DFT results

| crystal | space group | functional | result |
|---|---|---|---|
| CaMgAl | No. 38 | r2SCAN meta-GGA | imaginary part of the interband dielectric function at 0.5 eV 97; imaginary part of the interband dielectric function at 0.75 eV 70; imaginary part of the interband dielectric function at 1 eV 48; imaginary part of the interband dielectric function at 1.25 eV 34; imaginary part of the interband dielectric function at 1.5 eV 24; imaginary part of the interband dielectric function at 2 eV 12 |
| Zr2Ti3Ge4 | P21/c | r2SCAN meta-GGA | Zr 4d orbital occupancy per atom 3.2; EF-referenced center of mass of the occupied Zr 4d partial DOS -2.07 eV; Ti 3d orbital occupancy per atom 3.0; EF-referenced center of mass of the occupied Ti 3d partial DOS -1.58 eV; Ge 4s orbital occupancy per atom 1.3; EF-referenced center of mass of the occupied Ge 4s partial DOS -9.10 eV |
| MgSc2MoO6 | P1 | r2SCAN+U | stiffness matrix element C11 311 GPa; stiffness matrix element C12 145 GPa; stiffness matrix element C13 109 GPa; stiffness matrix element C22 297 GPa; stiffness matrix element C23 117 GPa; stiffness matrix element C33 245 GPa |
| NiRhPdSn | No. 119 | r2SCAN meta-GGA | nickel electric field gradient (Vzz) -3.52 ×10²¹ V/m²; asymmetry parameter of the electric field gradient at Ni 0.37; magnitude of e²qQ/h at the Ni site 13.8 MHz; highest NQR transition frequency for Ni 7.04 MHz; rhodium electric field gradient (Vzz) 4.06 ×10²¹ V/m²; asymmetry parameter of the electric field gradient at Rh 0.07 |
| Tl5AtCl4 | C2/m | r2SCAN+rVV10 | electron effective mass m* 0.33 mₑ |
| Ni5Pt6Ge | No. 71 | r2SCAN meta-GGA | Ni 3d orbital occupancy per atom 8.7; EF-referenced center of mass of the occupied Ni 3d partial DOS -1.99 eV; Pt 5d orbital occupancy per atom 9.0; EF-referenced center of mass of the occupied Pt 5d partial DOS -3.80 eV; Ge 4s orbital occupancy per atom 1.5; EF-referenced center of mass of the occupied Ge 4s partial DOS -9.78 eV |
| Mn3ZnC2 | No. 194 | r2SCAN meta-GGA | optical absorption per unit volume of a small spherical particle in water between 400 and 700 nm 15 μm²/μm³; optical absorption per unit volume of a small spherical particle in water between 700 and 1350 nm 4.3 μm²/μm³ |
| YNi4Zn8 | No. 139 | r2SCAN meta-GGA | stiffness matrix element C11 244 GPa; stiffness matrix element C12 64.0 GPa; stiffness matrix element C13 71.9 GPa; stiffness matrix element C33 229 GPa; stiffness matrix element C44 46.4 GPa; stiffness matrix element C66 26.2 GPa |
| C8H7BrO2 | No. 4 | r2SCAN+rVV10 | effective hole mass parallel to a 1.2 mₑ; hole eff. mass (b direction) 36 mₑ |
| Sr3Mg2In4 | No. 12 | r2SCAN meta-GGA | stiffness matrix element C11 49.5 GPa; stiffness matrix element C12 25.3 GPa; stiffness matrix element C13 17.6 GPa; stiffness matrix element C22 80.8 GPa; stiffness matrix element C23 18.3 GPa; stiffness matrix element C33 61.8 GPa |
| TlPrIn2I6 | No. 146 | r2SCAN+rVV10 | avg. Bader vol. (Tl) 33.6 Å^3; avg. Bader vol. (Pr) 22.0 Å^3; avg. Bader vol. (In) 33.4 Å^3; avg. Bader vol. (I) 52.9 Å^3 |
| MnF5 | No. 62 | r2SCAN+U+rVV10 | Mn 3d orbital occupancy per atom 4.5; barycentre of the filled part of the Mn 3d band referenced to the valence band edge Ev -4.21 eV; F 2p orbital occupancy per atom 5.4; barycentre of the filled part of the F 2p band referenced to the valence band edge Ev -2.31 eV |
| Ag2Zn6Ga3 | No. 2 | r2SCAN meta-GGA | imaginary part of the interband dielectric function at 3 eV 12; imaginary part of the interband dielectric function at 5 eV 2.5 |
| V4W5Mo | No. 12 | r2SCAN meta-GGA | intensity reflection coefficient at 450 nm 55 %; intensity reflection coefficient at 550 nm 56 %; intensity reflection coefficient at 633 nm 59 %; intensity reflection coefficient at 650 nm 60 % |
| Cs2ZnSiO4 | No. 36 | r2SCAN meta-GGA | dNN(Si–O) 1.63 Å; dNN(Zn–O) 1.92 Å; dNN(Cs–O) 2.99 Å |
| UOCl4 | No. 87 | r2SCAN+rVV10 | uranium electric field gradient (Vzz) -13.0 ×10²¹ V/m²; asymmetry parameter of the electric field gradient at U 0.00; oxygen electric field gradient (Vzz) 3.54 ×10²¹ V/m²; asymmetry parameter of the electric field gradient at O 0.00; magnitude of e²qQ/h at the O site 2.19 MHz; highest NQR transition frequency for O 0.658 MHz |